Crystal	Symmetry	Theory	Maximum dynamically screened moment of a d shell in the paramagnetic state [μB]	Instantaneous d-shell moment (maximum over sites) [μB]	Ratio of the quasiparticle effective mass to the band mass
Ta3Mn2Ag	No. 123	PBEsol+DMFT	0.127	1.760	1.075